Formula	Space group	Case	Method	Remark	Result	lab value
berndtite (S2Sn)	P-3m1	+2% biaxial strain in (0001), no Poisson relaxation	PBE+D3(BJ)	-	hole eff. mass (directional harmonic avg.) 0.449 mₑ; E(ε) − E(0) 7.927 meV atom⁻¹; mean in-plane stress σ∥ (positive = tensile) 2.887 GPa	-
ZnTe	F-43m	at 1.5 GPa	LAK	-	hole eff. mass (directional harmonic avg.) 0.238 mₑ	ZnTe (zincblende, F-43m) at ambient pressure: hole mass 0.6 m_e
magnesium zinc oxide (MgZnO2)	R3m	-	DFT-PBEsol	doubtful	hole eff. mass (directional harmonic avg.) 0.700 mₑ	-
PbTiO3	P4mm	at 8 GPa	DFT (LDA)	-	hole eff. mass (directional harmonic avg.) 0.412 mₑ	-
gallium aluminum nitride (GaAlN2)	R3m	+1.6% biaxial strain in (0001), no Poisson relaxation	DFT-r2SCAN	-	hole eff. mass (directional harmonic avg.) 0.498 mₑ; E(ε) − E(0) 8.640 meV atom⁻¹; mean in-plane stress σ∥ (positive = tensile) 7.914 GPa	-
3C-CSi	-	under uniaxial strain of -1% in the [001] direction	DFT-PBE	-	hole eff. mass (directional harmonic avg.) 0.490 mₑ; E(ε) − E(0) 1.058 meV atom⁻¹; stress along the uniaxial loading direction (positive for tension) -3.152 GPa	unstrained CSi (3C, F-43m): hole mass 0.45 m_e
scandium aluminum nitride (ScAl2N3)	P3m1	-	DFT-PBE	-	hole eff. mass (directional harmonic avg.) 1.880 mₑ	-
N2SiZn	R3m	+1.5% isotropic strain within the (0001) plane	vdW-DF	-	hole eff. mass (directional harmonic avg.) 0.502 mₑ; E(ε) − E(0) 5.051 meV atom⁻¹; mean in-plane stress σ∥ (positive = tensile) 4.759 GPa	-